monoclinic lithium aluminum oxide [Cm] by r²SCAN -> energy relative to the I-42d order 117.3 meV/atom